First-principles data

adatom of rhodium on the (011)-oriented surface of MnP-type RhSi terminated by silicon atoms, most stable termination, unreconstructed / RPBE (remark: the same calculation in r2SCAN missed its lab check on pure metals' adatoms) / diffusion barrier Em along [100] 1.31 eV / total activation energy of diffusion (E_form + E_mig) in the [100] direction, stoichiometric crystal at 300 °C 2.59 eV / migration barrier across [100] 1.03 eV / diffusion activation energy Q = E_f + Em across [100], stoichiometric crystal at 300 °C 2.31 eV
GaInZnO4 (No. 160), indium-site magnesium, ordered cell, q = -1, no phonon-electron scattering, n_def = 1e20 cm⁻³, isotropic average / HSE06 (partly with r2SCAN force constants) + T-matrix and Boltzmann transport (remark: the same calculation in r2SCAN missed its lab check on dopants that give free carriers; the real, disordered material conducts heat much less well) / lattice thermal conductivity at room temperature with defect scattering from the mass difference only 23.7 W/m·K
the gas-phase ion-pair formation e⁻ + OsOF → OsO⁺ + F⁻ + e⁻ / B2GP-PLYP-D3(BJ)//ωB97X-D3(BJ) (remark: not checked against measurements; a ground state's spin is unsure) / thermochemical threshold Eth(0 K) 10.99 eV
CHC(CF3)O(ads) → CC(CF3)O(ads) + H(ads) on the Ru(0001) surface / harmonic transition-state theory on optB88-vdW//rev-vdW-DF2 (remark: the same calculation in rev-vdW-DF2 missed its lab check on barriers) / log10 of the forward rate constant in s⁻¹ at 200 °C 8.8 / log10 of the forward rate constant in s⁻¹ at 300 °C 9.6 / log10 of the forward rate constant in s⁻¹ at 400 °C 10.1 / log10 of the reverse reaction rate per site in s⁻¹ at unit coverages and 300 °C 7.8
Ti(CH3)2Cl2* + H* → Ti(CH3)Cl2* + CH4* over the Al-terminated γ-TiAl (110) surface / harmonic transition-state theory on optB88-vdW//rev-vdW-DF2 (remark: the same calculation in rev-vdW-DF2 missed its lab check on barriers) / log10 of the forward rate constant in s⁻¹ at 200 °C, per site at unit coverages -2.7 / log10 of the forward rate constant in s⁻¹ at 300 °C, per site at unit coverages 0.1 / log10 of the forward rate constant in s⁻¹ at 400 °C, per site at unit coverages 2.1 / log10 of the reverse reaction rate per site in s⁻¹ at unit coverages and 300 °C -0.6
c-In2O3, interstitial fluorine atom, charge 0, spin 1/2, about C1 symmetry, nucleus: O with 3 In at 2.11 to 2.27 Å and 1 F at 2.26 Å, with the most spin / HSE / site-projected net spin of p character (PAW sphere) 0.701 electrons
polar orthorhombic (Pca21) HfO2 with La on 12.5% of the cation sites and Mo on 6.25% of the cation sites, zero stress, single Hf26La4Mo2O64 SQS, homogeneous polarization switching via the tetragonal phase / r2SCAN+rVV10 (remark: not checked against measurements; the tetragonal structure is distorted; the reversed state isn't stable) / ΔE‡ to reach the t phase 23.0 meV per formula unit
interstitial O in amorphous In-Ga oxide (In:Ga = 1:1), at a site where it rests at charge 0 as a peroxide ion, with O bonded to Ga at 1.92 Å, In at 2.27 Å, and O bonded to Ga at 1.91 Å, Ga at 2.05 Å / HISS (remark: a learned potential made the glass; not checked against measurements, and a related check on crystals missed; a single hole may be bound too weakly; one site in one model) / effective correlation energy U -0.92 eV
NO/α-Al2O3(0001) adsorption system, bare surface, molecular adsorption, coverage 0.73 nm⁻² / r2SCAN+rVV10 (remark: not checked against measurements) / E_slab+ads − E_slab − E_ads,free -0.66 eV
beta-Ga2O3 (C2/m), F on O's site next to Li on Ga's site, in its lowest form at each charge / r²SCAN (remark: the supercell may bias an open shell's anisotropy; not checked against measurements) / lowest principal value of the force dipole tensor at defect charge q = 0 (positive when it dilates the crystal) -1.5 eV / middle principal value of the elastic dipole tensor Pij at q = 0 (positive = expands the crystal) 1.3 eV / largest principal value of the elastic dipole tensor in charge state 0 (positive for lattice expansion) 3.0 eV
H_i defect in amorphous In-Ga-Zn oxide, cation ratio In:Ga:Zn = 1:1:2, model 2 (162 atoms/cell) / DD-PBE0 + transition-state theory with r2SCAN prefactors (remark: a learned potential made the glass; the activation energy is too high, to judge by measurements) / lg(D / cm² s⁻¹) at 100 °C, Fermi level at EC, with trapping at charge -1 -23.6 / lg(D / cm² s⁻¹) at 200 °C, Fermi level at EC, with trapping at charge -1 -18.9 / lg(D / cm² s⁻¹) at 300 °C, Fermi level at EC, with trapping at charge -1 -15.7 / lg(D / cm² s⁻¹) at 400 °C, Fermi level at EC, with trapping at charge -1 -13.5
wz-GaN:Ca,Ti with 12.5% Ca and 12.5% Ti as percentages of all cation sites, stress-free, Ga36Ca6Ti6N48 SQS supercell, one configuration, monodomain / GGA-PBEsol (remark: not checked against measurements) / elastic constant C11 265 GPa / elastic constant C12 127 GPa / elastic constant C13 104 GPa / elastic constant C33 258 GPa / elastic constant C44 70 GPa
w-ZnO with 4.17% Se on the anion sublattice, Zn48O46Se2 periodic cell, no epitaxial constraint, relaxed lattice / LDA (remark: the same calculation in r2SCAN+rVV10 missed its lab check) / basal-plane high-frequency permittivity ε∞,11, 3 ∥ c 5.27 / ε∞,∥ 5.41
rock-salt ZrN (Fm-3m), Cl on N's site / GGA-PBEsol (remark: not checked against measurements) / defect relaxation volume 10.7 Å³ / dE_f/dε for biaxial strain in the (001) plane, tension positive -290 meV/% / slope of defect formation energy vs. axial tensile strain, uniaxial stress in the [100] direction -122 meV/%
adsorbed SiHCl3 on a fluorinated wz-ZnO (10-10) surface carrying 11.9 F atoms per nm², molecular adsorption, coverage 0.75 nm⁻² / HSE06-D3//r2SCAN+rVV10 (remark: not checked against measurements; the surface is metastable, as it has a lower form; at best metastable, as a reacted form is lower in r2SCAN+rVV10) / E_slab+ads − E_slab − E_ads,free -0.54 eV
outward migration of hydrogen at Rh(111), the most weakly bound atom of an adsorbed layer of 14.2 H atoms/nm² (8 per cell), with the others left on the surface, from its most stable site up to 2.15 Å deep to that on the surface, no tunneling / RPBE + harmonic transition-state theory on rescaled rev-vdW-DF2 geometries and vibrations (remark: not checked against measurements) / log₁₀(k/s⁻¹) at 200 °C 10.7 / log₁₀(k/s⁻¹) at 300 °C 11.1 / log₁₀(k/s⁻¹) at 400 °C 11.3